Ga5 In3 P8 (P3m1)
functional: OFR2
remark: doubtful: it includes the strain energy of another functional's geometry
formation energy: -0.4 eV/atom

Ge2 Si2 Sn1 (R3m)
functional: r²SCAN
formation energy: 0.1 eV/atom

Ca2 Ge1 Si1 Zn2 (C2/m)
functional: PET-OMat-S (machine-learned potential)
formation energy: -0.5 eV/atom

F4 Mg1 Na1 Tl1 (I4mm)
functional: optB88-vdW
formation energy: -3.0 eV/atom

Mg4ZnSSe4 (R3m)
functional: r²SCAN
formation energy: -1.4 eV/atom

Mo1 Pt4 (I4/m)
functional: BLYP
formation energy: -0.3 eV/atom

Cl6 Na2 Pb1 Sn1 (R3)
functional: PET-OMAD-S (machine-learned potential)
formation energy: -1.4 eV/atom

N5 Sc4 Y1 (I4/m)
functional: HSE06
remark: doubtful: it includes the strain energy of another functional's geometry
formation energy: -2.0 eV/atom

Hg1 Pb3 Sn2 Te6 (C2/m)
functional: AM05
remark: doubtful: it includes the strain energy of another functional's geometry
formation energy: -0.3 eV/atom

O5 V1 W1 (P4/n)
functional: r²SCAN+D3(BJ)
formation energy: -2.4 eV/atom

Cl6 K2 S1 (Fm-3m)
functional: PBEsol
formation energy: -1.1 eV/atom

O2 S1 Sc2 (C2/c)
functional: r²SCAN
formation energy: -3.3 eV/atom
measured: O2 S1 Sc2 (hexagonal, P63/mmc): formation enthalpy -1828 kJ/mol (298 K)

Be2 Bi1 Ge2 Sb3 (C2)
functional: SCAN
remark: doubtful: it includes the strain energy of another functional's geometry
formation energy: 0.1 eV/atom

C4 Ca1 O4 (I4_1/amd)
functional: AM05
formation energy: -1.1 eV/atom

Ge1 Hg2 P4 Pb1 (I-4)
functional: PBEsol
formation energy: 0.1 eV/atom

Au2 Nb1 (I4/mmm)
functional: RPA@r²SCAN
formation energy: -0.1 eV/atom